Simulation summary

Task: estimate the PBEsol ΔSCF on r2SCAN+rVV10 geometries result for an N atom (in C2H6NSi; bonded to 2 C and Si; accepting an H bond from O) of the adsorbed product of the step O-SiH(NMe2)2* → O-SiH(NMeCH2)* + HNMe2 (earlier: SiH(NMe2)3 binds at O-H and loses NMe2 as HNMe2) on hydroxylated α-cristobalite SiO₂(101) (single silanols, 4.9 OH/nm²) (coverage 0.61 per nm²) (remark: its lab check passed, but had no case like this; the product may have lower forms).
Answer: N 1s core-electron binding energy (CEBE) from the adsorbate-free substrate's vacuum level on a scale anchored to one measured line 404.61 eV

Q: What does r2SCAN ΔSCF on r2SCAN+rVV10 geometries give for a surface N atom (bonded to 2 H and 2 Si; donating 2 H bonds to N; 1.4 Å below the adsorbate-free surface's top heavy atom) beside the adsorbed product of the step N-MoCl4* + N2H4 → N-MoCl3(NHNH2)* + HCl (earlier: MoCl5 binds at N-H and loses Cl as HCl) on (0001)-oriented β-Si₃N₄ with surface concentrations of 6.0 × 10¹⁴ NH₂/cm² and 6.0 × 10¹⁴ NH/cm² (coverage 0.67 per nm²) (remark: its lab check passed, but had no case like this; the product may have lower forms)?
A: The N 1s core-electron binding energy (CEBE) from the adsorbate-free substrate's vacuum level on a scale anchored to one measured line is 402.83 eV, the nitrogen 1s core-electron binding energy shift (ΔCEBE) from the same level in the substrate is 2.41 eV, the initial-state component of the N 1s binding energy shift with respect to the substrate line is 1.97 eV and the final-state (screening) contribution to the N 1s binding energy shift from the substrate line is 0.44 eV.